Computed values

At the r2SCAN level, Au2 Ca2 Pt1 (space group C2/m, monoclinic) shows a states at the Fermi level per eV per atom of its element (Ca 3d) of 0.20, a states at the Fermi level per eV per atom of its element (Pt 5d) of 0.16 and a states at the Fermi level per eV per atom of its element (Au 5d) of 0.044. According to r2SCAN, C4 Rh1 Y3 (space group Immm, orthorhombic) has a states at the Fermi level per eV per atom of its element (Y 4d) of 0.47, a states at the Fermi level per eV per atom of its element (Rh 4d) of 0.52 and a states at the Fermi level per eV per atom of its element (C 2p) of 0.31.